Calculated properties

Formula & Symmetry & Functional & Atomic volume [Å3/atom] \\
\hline
orthorhombic Ge2 Nb1 Ta1 Y1 & F222, No. 22 & PET-OMAD-S (machine-learned potential) & 19.0 \\